Computed values

crystal & space group & case & lab value & theory & remark & result \\
\hline
Mg4SnSe5 & Imm2, no. 44 & - & - & r2SCAN+rVV10 & - & me* 0.72 m_e \\
Al3NPAs & P1 & Sb substituting for P (site 2 of 2), 1 in 8 & - & TM & doubtful: it includes the strain energy of another functional's geometry & substitution energy 2.1 eV \\
Hf2Zr2C3 (001) surface & P-1, no. 2 & t_film = 5.6 Å & - & HSE & - & calculated band gap 0.0 eV \\
Hf2Pd3In (10-10) surface & P-3m1, no. 164 & t_film = 12.0 Å & - & BEEF-vdW & doubtful: it includes the strain energy of another functional's geometry & E_surf 1.5 J m-2 \\
Cr3Mn4 (101) surface & I4/mmm, no. 139 & t_film = 8.2 Å & - & HSEsol & doubtful: it includes the strain energy of another functional's geometry & E_surf 4.0 J m-2 \\
TiNbNi2Zn2 (10-10) surface & P-3m1, no. 164 & t_film = 14.7 Å & - & r2SCAN+rVV10 & - & E_surf 2.8 J m-2 \\
TaNi7 & P-6m2 & neutral Ni vacancy (site 3 of 3), 24-atom cell & - & SG4 & - & electronic DOS in a window of about ±0.4 eV centered on the Fermi energy 1.405 states/eV per atom \\
GaB4P5 & R3m, no. 160 & point defect Sn_Ga, on 1 of 4 sublattice sites & - & MVS & - & electronic DOS in a window of about ±0.4 eV centered on the Fermi energy 0.125 states/eV per atom \\
V2RhGa & I4/mmm, no. 139 & point defect Zn_Ga, on 1 of 8 sublattice sites & - & HSE12s & - & electronic DOS in a window of about ±0.4 eV centered on the Fermi energy 0.382 states/eV per atom \\
Nb3Ru4Al (110) surface & P4/mmm, no. 123 & t_film = 8.7 Å & - & r²SCAN & - & work function Φ 4.5 eV \\
CoPdNi2 & P-6m2, no. 187 & point defect Cu_Pd, on 1 of 9 sublattice sites & - & r2SCAN+rVV10 & - & electronic DOS in a window of about ±0.4 eV centered on the Fermi energy 1.038 states/eV per atom; degree of spin polarisation around EF -68.16 %; largest atomic spin magnetic moment 2.091 μ_B \\
V3C & Pmmn, no. 59 & neutral point defect v_V (15-fold site), cell size N_atoms = 32 & - & r²SCAN & - & largest atomic shift in the host crystal 0.212 Å \\
Al2O3 (001) surface & P2_1/c, no. 14 & t_film = 10.1 Å & Al2O3 (phase not stated): electron affinity 1.92 eV & HSE12s & - & conduction band minimum below the vacuum level 4.3 eV \\
InAl2P3 & R3 & neutral P vacancy (site 4 of 4), 48-atom cell, from the pure elements & - & r²SCAN & - & formation energy E_f 4.3 eV \\
TaIr2Cu & I4/mmm & Ru substituting for Ir, 1 in 16 & - & GGA-PBEsol & - & substitution energy 0.8 eV \\
Ca2PtNiN & P4/mmm, no. 123 & point defect Pd_Pt, on 1 of 6 sublattice sites & - & rev-vdW-DF2 & - & electronic DOS in a window of about ±0.4 eV centered on the Fermi energy 0.401 states/eV per atom \\
Mo2SSeTe2 & - & neutral point defect V_Se in a sheet, cell size N_atoms = 36 & - & r²SCAN & - & calculated width of the largest electronic gap close to EF 0.881 eV; calculated gap between the highest occupied and lowest unoccupied levels 0.881 eV \\
ordered Ge3.5Si1.5C2 & Cm, no. 8 & neutral point defect Ge_i, 42-atom host supercell, chemical potentials taken from the elemental phases & - & r2SCAN+D3(BJ) & - & formation energy E_f 2.1 eV \\
NiTe & I4/m, no. 87 & - & - & optB88-vdW & - & calculated band gap 0.0 eV \\
Ti5TaAl6 & Cmmm & neutral Ti vacancy (next to 8 Al and 4 Ti), 36-atom cell & - & HSE & - & electronic DOS in a window of about ±0.4 eV centered on the Fermi energy 0.529 states/eV per atom \\
Fe2Te & P-3m1, no. 164 & freestanding sheet, 2-layer & - & HSE06+D3(BJ) & - & magnetic moment 2.0 μ_B/atom \\
Cr & Im-3m & (311) surface, 4.7 Å film & - & MS1 & doubtful & electronic DOS in a window of about ±0.2 eV centered on the Fermi energy 0.729 states/eV per atom; degree of spin polarisation around EF 6.45 %; largest atomic spin magnetic moment 2.972 μ_B \\
InAlAsSb & Pmn2_1, no. 31 & neutral point defect V_In, 32-atom host supercell, chemical potentials taken from the elemental phases & - & r²SCAN & - & formation energy E_f 3.7 eV \\
Au2Ag3 (010) surface & Fdd2, no. 43 & t_film = 10.5 Å & - & r²SCAN & doubtful: a label or description may not fit the structure that was computed & electronic DOS in a window of about ±0.2 eV centered on the Fermi energy 0.276 states/eV per atom \\
Sc2Fe2CSn2 & C2/m, no. 12 & - & - & HSE & - & calculated band gap 0.0 eV \\
Sc5SbBi4 & Immm & - & - & r2SCAN+SOC & - & electronic DOS in a window of about ±0.4 eV centered on the Fermi energy 0.210 states/eV per atom \\
BaZn (110) surface & Pm-3m, no. 221 & t_film = 16.9 Å & - & r²SCAN & - & E_surf 0.5 J m-2 \\
Nb2IrPdSi2 (010) surface & Pmc2_1, no. 26 & t_film = 22.0 Å & - & r2SCAN+D3(BJ)-ATM & - & work function Φ 4.5 eV \\
HfPd14Al & P4/mmm, no. 123 & neutral point defect V_Pd (site 2 of 5), cell size N_atoms = 32 & - & HSEsol & - & electronic DOS in a window of about ±0.4 eV centered on the Fermi energy 0.676 states/eV per atom \\
Co8Si & I4/mmm & (110) surface, 10.4 Å film & - & GGA-PBEsol & - & electronic DOS in a window of about ±0.2 eV centered on the Fermi energy 1.233 states/eV per atom; degree of spin polarisation around EF -61.19 %; largest atomic spin magnetic moment 1.658 μ_B \\
MgCuSb & P63mc & (10-10) surface, 7.5 Å film & - & MS0 & - & work function Φ 4.2 eV \\
Mg2AuAg & - & (110)-oriented film, about 9 Å thick, with cadmium in place of the outermost silver & - & HSE & doubtful & electronic DOS in a window of about ±0.2 eV centered on the Fermi energy 0.274 states/eV per atom \\